Formula, Case, Theory, WBI of the Te–O bond to the ligand's carboxyl group, Lowest Wiberg index between tellurium and a hydroxo ligand, Greatest Wiberg bond index from Te to a hydroxido ligand
[Te(C₃H₃O₄)(OH)₃] species in an aqueous medium, "seesaw, singlet, ligand bound by 1 carboxyl O, protonated at carboxyl O; ligand, in any protonation state: malonate", ωB97M-V/SMD//B3LYP-D4 with no outer waters, 0.26, 0.72, 0.81